First-principles data

Within r²SCAN+rVV10, amorphous Ag24Sb13Si10Se53 (remark: a learned potential made the glass; this method failed its lab check; its conductivities tend to be low) is found to have an Allen-Feldman thermal conductivity at 600 K of 0.187 W/(m K). Within r²SCAN+rVV10, amorphous Ge$_8$As$_{28}$Te$_{40}$Se$_{24}$ (remark: a learned potential made the glass; this method failed its lab check; its conductivities tend to be low) is found to have an Allen-Feldman thermal conductivity at 100 K of 0.121 W/(m K), an Allen-Feldman thermal conductivity at 150 K of 0.125 W/(m K), an Allen-Feldman thermal conductivity at 200 K of 0.127 W/(m K), an Allen-Feldman thermal conductivity at 250 K of 0.128 W/(m K), an Allen-Feldman thermal conductivity at 400 K of 0.129 W/(m K) and an Allen-Feldman thermal conductivity at 500 K of 0.130 W/(m K). Within r²SCAN+rVV10, amorphous Ge28Sb16Te29Se27 (remark: a learned potential made the glass; this method failed its lab check; its conductivities tend to be low) is found to have an Allen-Feldman thermal conductivity at 100 K of 0.138 W/(m K), an Allen-Feldman thermal conductivity at 150 K of 0.145 W/(m K), an Allen-Feldman thermal conductivity at 200 K of 0.148 W/(m K), an Allen-Feldman thermal conductivity at 250 K of 0.149 W/(m K), an Allen-Feldman thermal conductivity at 400 K of 0.150 W/(m K) and an Allen-Feldman thermal conductivity at 500 K of 0.151 W/(m K). amorphous Ge30Te50S20 was studied in r²SCAN+rVV10 (remark: a learned potential made the glass; this method failed its lab check; its conductivities tend to be low), where its Allen-Feldman thermal conductivity at 100 K equals 0.117 W/(m K), its Allen-Feldman thermal conductivity at 150 K equals 0.123 W/(m K), its Allen-Feldman thermal conductivity at 200 K equals 0.125 W/(m K), its Allen-Feldman thermal conductivity at 250 K equals 0.126 W/(m K), its Allen-Feldman thermal conductivity at 400 K equals 0.128 W/(m K) and its Allen-Feldman thermal conductivity at 500 K equals 0.128 W/(m K). Within r²SCAN+rVV10, amorphous 39.3Al$_2$O$_3$·57.1SiO$_2$·3.6B$_2$O$_3$ (remark: a learned potential made the glass; this method failed its lab check; its conductivities tend to be low) is found to have an Allen-Feldman thermal conductivity at 100 K of 0.457 W/(m K), an Allen-Feldman thermal conductivity at 150 K of 0.673 W/(m K), an Allen-Feldman thermal conductivity at 200 K of 0.831 W/(m K), an Allen-Feldman thermal conductivity at 250 K of 0.948 W/(m K), an Allen-Feldman thermal conductivity at 400 K of 1.15 W/(m K) and an Allen-Feldman thermal conductivity at 500 K of 1.22 W/(m K). amorphous Ge$_{38.1}$Sb$_{9.52}$Te$_{52.38}$ was studied in r²SCAN+rVV10 (remark: a learned potential made the glass; this method failed its lab check; its conductivities tend to be low), where its Allen-Feldman thermal conductivity at 600 K equals 0.171 W/(m K). Within r²SCAN+rVV10, amorphous 61.3TiO$_2$·31.2SiO$_2$·7.5Ta$_2$O$_5$ (remark: a learned potential made the glass; this method failed its lab check; its conductivities tend to be low) is found to have an Allen-Feldman thermal conductivity at 100 K of 0.432 W/(m K), an Allen-Feldman thermal conductivity at 150 K of 0.607 W/(m K), an Allen-Feldman thermal conductivity at 200 K of 0.733 W/(m K), an Allen-Feldman thermal conductivity at 250 K of 0.826 W/(m K), an Allen-Feldman thermal conductivity at 400 K of 0.989 W/(m K) and an Allen-Feldman thermal conductivity at 500 K of 1.05 W/(m K). amorphous 88.3GeO$_2$·11.7Bi$_2$O$_3$ was studied in r²SCAN+rVV10 (remark: a learned potential made the glass; this method failed its lab check; its conductivities tend to be low), where its Allen-Feldman thermal conductivity at 600 K equals 0.558 W/(m K). amorphous 60.3HfO$_2$·25.4TiO$_2$·5.8Al$_2$O$_3$·8.5SiO$_2$ was studied in r²SCAN+rVV10 (remark: a learned potential made the glass; this method failed its lab check; its conductivities tend to be low), where its Allen-Feldman thermal conductivity at 600 K equals 1.00 W/(m K). Within r²SCAN+rVV10, amorphous Sb$_{17}$Te$_{83}$ (remark: a learned potential made the glass; this method failed its lab check; its conductivities tend to be low) is found to have an Allen-Feldman thermal conductivity at 600 K of 0.154 W/(m K). amorphous 57.5In$_2$O$_3$·42.5SnO$_2$ was studied in r²SCAN+rVV10 (remark: a learned potential made the glass; this method failed its lab check; its conductivities tend to be low), where its Allen-Feldman thermal conductivity at 600 K equals 0.894 W/(m K). amorphous 21.2Ta$_2$O$_5$·78.8TeO$_2$ was studied in r²SCAN+rVV10 (remark: a learned potential made the glass; this method failed its lab check; its conductivities tend to be low), where its Allen-Feldman thermal conductivity at 600 K equals 0.655 W/(m K).